Simulation summary

Task: estimate the HISS result for Al on Si's site next to interstitial H in β-Si3N4 (space group P63/m) (net spin 0 μB at charge 0 and 1 μB at charge -1, in a metastable form at charge -1) (remark: one charge is never the lowest (negative U); from an extrapolated curve; such values missed their lab check).
Answer: E_rel (q = -1, from the q = 0 geometry) 1.47 eV and S (q = -1, from the q = 0 geometry) 25

Task: estimate the hybrid DFT (HSE06) result for Pᵢ in zinc-blende InP (space group F4̄3m) (N↑ − N↓ equivalent to 1 μB at q = 0 and 0 μB at q = -1) (remark: such values missed their lab check).
Answer: E_rel (q = 0, from the q = -1 geometry) 0.34 eV, S (q = 0, from the q = -1 geometry) 40, energy of the effective phonon mode at charge 0, 1D configuration coordinate for the 0/-1 transition 8 meV, E_rel (q = -1, from the q = 0 geometry) 0.32 eV, S (q = -1, from the q = 0 geometry) 25 and energy of the effective phonon mode at charge -1, 1D configuration coordinate for the 0/-1 transition 12 meV

Q: What does HISS give for Pt_Mg in periclase (MgO) (N↑ − N↓ equivalent to 1 μB at q = +1 and 2 μB at q = 0) (remark: a lower electronic state was found; such values missed their lab check)?
A: The E_rel (q = +1, from the q = 0 geometry) is 1.75 eV, the S (q = +1, from the q = 0 geometry) is 24, the energy of the effective phonon mode at charge +1, 1D configuration coordinate for the +1/0 transition is 69 meV, the E_rel (q = 0, from the q = +1 geometry) is 1.91 eV, the S (q = 0, from the q = +1 geometry) is 28 and the energy of the effective phonon mode at charge 0, 1D configuration coordinate for the +1/0 transition is 65 meV.

Q: What does DD-r2SCAN give for the Hᵢ-P_C complex in 4H-SiC (C site with quasi-cubic stacking, spin magnetic moments of 0 μB in the +2 charge state and 1 μB in the +1 charge state, with the +1 state in a metastable atomic configuration) (remark: one charge is never the lowest (negative U); it has rearranged away from the named sites; the pair isn't bound at some charges; from an extrapolated curve; such values missed their lab check)?
A: The E_rel (q = +1, from the q = +2 geometry) is 0.46 eV and the S (q = +1, from the q = +2 geometry) is 7.6.

Task: estimate the HISS result for Au_Hf in ordered Hf₀.₅Zr₀.₅O₂ (space group Pc) (net magnetization 1 μB (q = -4), 0 μB (q = -5), metastable geometry for q = -4) (remark: one charge is never the lowest (negative U); it has rearranged away from the named sites; an unsure charge correction; such values missed their lab check).
Answer: E_rel (q = -4, from the q = -5 geometry) 1.13 eV, S (q = -4, from the q = -5 geometry) 45, energy of the effective phonon mode at charge -4, 1D configuration coordinate for the -4/-5 transition 20 meV, E_rel (q = -5, from the q = -4 geometry) 1.19 eV, S (q = -5, from the q = -4 geometry) 45 and energy of the effective phonon mode at charge -5, 1D configuration coordinate for the -4/-5 transition 22 meV

Q: What does hybrid DFT (HSE06) give for Ir_C in diamond (C) (N↑ − N↓ equivalent to 1 μB at q = 0 and 0 μB at q = -1) (remark: such values missed their lab check)?
A: The E_rel (q = 0, from the q = -1 geometry) is 0.23 eV, the S (q = 0, from the q = -1 geometry) is 9.1, the energy of the effective phonon mode at charge 0, 1D configuration coordinate for the 0/-1 transition is 25 meV, the E_rel (q = -1, from the q = 0 geometry) is 0.26 eV, the S (q = -1, from the q = 0 geometry) is 9.5 and the energy of the effective phonon mode at charge -1, 1D configuration coordinate for the 0/-1 transition is 28 meV.

Q: What does DFT (r2SCAN) give for the Cᵢ-N_Si complex in diamond cubic Si (N↑ − N↓ equivalent to 1 μB at q = 0 and 0 μB at q = -1) (remark: such values missed their lab check)?
A: The E_rel (q = 0, from the q = -1 geometry) is 0.15 eV, the S (q = 0, from the q = -1 geometry) is 5.0, the energy of the effective phonon mode at charge 0, 1D configuration coordinate for the 0/-1 transition is 29 meV, the E_rel (q = -1, from the q = 0 geometry) is 0.12 eV, the S (q = -1, from the q = 0 geometry) is 4.1 and the energy of the effective phonon mode at charge -1, 1D configuration coordinate for the 0/-1 transition is 30 meV.

Q: What does DFT (r2SCAN) give for the Hᵢ-Ba_Hf complex in monoclinic HfO₂ (net magnetization 1 μB (q = 0), 0 μB (q = -1), metastable geometry for q = -1) (remark: one charge is never the lowest (negative U); from an extrapolated curve; such values missed their lab check)?
A: The E_rel (q = 0, from the q = -1 geometry) is 0.90 eV and the S (q = 0, from the q = -1 geometry) is 40.

Task: estimate the DFT (r2SCAN) result for Zn on B's site in BN (space group F-43m) (net spin 2 μB at charge +1 and 1 μB at charge 0) (remark: one charge would lose its carrier to a band; depends on the cell's size; such values missed their lab check).
Answer: E_rel (q = +1, from the q = 0 geometry) 0.23 eV, S (q = +1, from the q = 0 geometry) 1.9, energy of the effective phonon mode at charge +1, 1D configuration coordinate for the +1/0 transition 77 meV, E_rel (q = 0, from the q = +1 geometry) 0.23 eV, S (q = 0, from the q = +1 geometry) 1.9 and energy of the effective phonon mode at charge 0, 1D configuration coordinate for the +1/0 transition 84 meV

Q: What does HISS give for Ga on As's site in zinc-blende GaAs (space group F-43m) (net spin 0 μB at charge 0 and 1 μB at charge -1) (remark: the spin is unsure; such values missed their lab check)?
A: The E_rel (q = 0, from the q = -1 geometry) is 0.32 eV, the S (q = 0, from the q = -1 geometry) is 23, the energy of the effective phonon mode at charge 0, 1D configuration coordinate for the 0/-1 transition is 13 meV, the E_rel (q = -1, from the q = 0 geometry) is 0.61 eV, the S (q = -1, from the q = 0 geometry) is 29 and the energy of the effective phonon mode at charge -1, 1D configuration coordinate for the 0/-1 transition is 21 meV.

Task: estimate the hybrid DFT (HSE06) result for the v_Ga-Al_Ga complex in hexagonal GaN (net magnetization 2 μB (q = +1), 3 μB (q = 0), metastable geometry for q = +1) (remark: may be a broken-symmetry spin state; the spin is unsure; such values missed their lab check).
Answer: E_rel (q = +1, from the q = 0 geometry) 0.47 eV, S (q = +1, from the q = 0 geometry) 11, energy of the effective phonon mode at charge +1, 1D configuration coordinate for the +1/0 transition 35 meV, E_rel (q = 0, from the q = +1 geometry) 0.36 eV, S (q = 0, from the q = +1 geometry) 8.6 and energy of the effective phonon mode at charge 0, 1D configuration coordinate for the +1/0 transition 31 meV

Q: What does DFT (r2SCAN) give for Co on Ge's site in rutile GeO2 (space group P42/mnm) (net spin 1 μB at charge 0 and 0 μB at charge -1) (remark: a lower electronic state was found; such values missed their lab check)?
A: The E_rel (q = 0, from the q = -1 geometry) is 0.63 eV, the S (q = 0, from the q = -1 geometry) is 8.4, the energy of the effective phonon mode at charge 0, 1D configuration coordinate for the 0/-1 transition is 63 meV, the E_rel (q = -1, from the q = 0 geometry) is 0.65 eV, the S (q = -1, from the q = 0 geometry) is 8.5 and the energy of the effective phonon mode at charge -1, 1D configuration coordinate for the 0/-1 transition is 66 meV.